Computed values

ωB97X-D3(BJ) run on the product complex of the gas-phase ligand exchange Ti(CH3)Cl3 + AlH3 → TiHCl3 + AlH2(CH3), singlet finished: Cl-Al Mayer bond order (additional bond between the two reactants) = 0.64, total Hirshfeld charge on the first reactant's atoms = -0.10 e
ωB97X-D3(BJ) run on exit-channel complex of the gas-phase BCl3 + AlH3 → BHCl2 + AlH2Cl ligand exchange, spin singlet finished: Cl-Al Mayer bond order (additional bond between the two reactants) = 0.78, total Hirshfeld charge on the first reactant's atoms = -0.24 e